Calculated properties

| Compound | Symmetry | Case | Theory | Remark | Result |
|---|---|---|---|---|---|
| interlayer of chlorine (8.1 atoms/nm²) sandwiched between two (111) surfaces of L1_2-ordered Al3Sc | - | listed from the bottom up, close-packed rows parallel, the two leads twinned | r²SCAN + Landauer transport | this method missed its lab check on sharp joins of pure metals; an idealized interface; a lower structure may exist | AR 17.8 fΩ m²; average probability of electron reflection 90.6 %; ballistic Landauer conductance per unit area 0.05088 ×10¹⁵ S/m² |
| interstitial Ir in amorphous HfSiO4 | - | charge state +1, ground-state site in each structural model, averaged over models | r²SCAN | a learned potential made the glass | Bader charge of Ir 0.52 e; net spin moment 0 μB |
| a-SiO2 with a surface OH coverage of 4.1 per nm² | - | tetrakis(dimethylamido)hafnium adsorbed on a full inhibitor layer of pivalic acid (bound by tBuCOOH + OH* → C5H9O2* + H2O; 2.8 per nm²), less one molecule per cell,, 1.45 nm² supercell, gas pressure 10 Pa | transition-state theory on HSE06-D3(BJ)//r²SCAN+rVV10 | not checked against measurements; one patch of a glass that a learned potential made; the slab has a lower form; with estimated vibrations | log10(equilibrium coverage) of the molecularly adsorbed species at 250 °C, as a fraction of sites and with reactions neglected -6.4 |
| hexagonal La2O3 | P-3m1 | Al on La's site, charge 0, C3 but nearly C3v symmetry, local vibrational mode: the 3rd highest of 3, mainly a stretch of O-Al | RPBE at r²SCAN's lattice | its lab check passed, but had no case like this | harmonic vibrational frequency 587 cm-1 |
| delta′-Al3Li | - | - | r²SCAN | not checked against measurements | total Fermi surface area, summed over both spins 37.4 Å⁻²; ⟨vF⟩ 13.0 ×10⁵ m/s; density of states at the Fermi level 0.299 states/(eV atom) |
| gas-phase dissociative electron attachment e⁻ + TiCl3(NMe2) → TiCl3 + NMe2⁻ | - | - | r²SCAN-D4//ωB97X-D3(BJ) | not checked against measurements | thermochemical threshold Eth(0 K) 2.78 eV |
| bare Cu(111) | - | reaction RuO4 → RuO3* + O* at a full inhibitor layer of 1,3-dimethylimidazol-2-ylidene (bound by IMe → C5H7N2* + ½ H2; 3.4 per nm²), 1.48 nm² cell, gas at 10 Pa | transition-state theory on rev-vdW-DF2//r²SCAN+rVV10 | not checked against measurements; the inhibitors move aside, over an unknown barrier; with estimated vibrations | Arrhenius activation energy of the surface reaction starting from the adsorbed state at 250 °C 0.91 eV; log10 k_fwd (k_fwd in s⁻¹, adsorbed reactant) at 250 °C 4.5; log kb (base 10, backward reaction, s⁻¹) at 250 °C 7.3; log10 of the forward rate per site in s⁻¹ at 250 °C, ignoring the reverse reaction 4.0 |
| InGaZnO4 (indium gallium zinc oxide) | P2/m, no. 10 | Al_Ga-N_O, Ga and Zn ordered in rows, charge +2, spin 1/2, on the O site with 2 Ga and 2 Zn at a mean 1.99 Å, about Cs symmetry, nucleus: Al with 4 O at 1.76 to 2.04 Å and 1 N at 1.85 Å, part of the defect, 1.85 Å from the atom with the most spin | PBEsol on HSE06 geometries | the sign means little, as η is near 1 | ²⁷Al nuclear quadrupole coupling constant (NQCC) 6.28 MHz |